Simulation summary

- α-cristobalite SiO2(101) surface with 4.9 single silanol groups/nm², reaction O-InMe(dmp)* + H2O → O-In(OH)(dmp)* + CH4 (co-reactant's ligand exchange; following O-H* + InMe2(dmp) → O-InMe(dmp)* + CH4; the grafted In is bonded to one O of the surface; dmp = 3-dimethylaminopropyl), 1.63 nm² surface cell: r2SCAN+rVV10 (remark: charges from the smooth valence density) QTAIM charge on the reacting In atom at the transition state 1.60 e, QTAIM charge on the reacting C atom at the transition state -0.35 e